Simulation summary

Formula & Method & Remark & Result \\
\hline
rearranged CoFCl2⁺ → CoFCl + Cl⁺ (gas phase) & ωB97M-V//ωB97X-D3(BJ) & not checked against measurements & dissociation energy at 0 K 4.11 eV \\
gas-phase ion-pair formation e⁻ + AsCl2(NEt2) → AsCl(NEt2)⁺ + Cl⁻ + e⁻ & PBE0-D3(BJ)//ωB97X-D3(BJ) & not checked against measurements & thermochemical threshold energy at 0 K 6.43 eV \\